one Cd atom on a free-standing trigonal-prismatic (1H) WS2 monolayer lacking one S atom in the upper face and the S atom directly beneath it was studied in r2SCAN+rVV10 (remark: not checked against measurements), where its cross-layer diffusion barrier starting at the landing site equals 4.98 eV.

O-deficient site (V_O) with added N close to the a-Al2O3/a-InGaZnO4 interface (1.2 Å into the amorphous Al2O3 from interface 1) was studied in r²SCAN (remark: one site in one model; one charge is only metastable; the glass itself may hold the carrier; includes a wider rearrangement of the stack; the same calculation in HSE06 missed its lab check), where its ε(+2/+1) − E_VBM, a-InGaZnO4 equals 2.15 eV and its ε(+1/0) − E_VBM, a-InGaZnO4 equals -0.36 eV.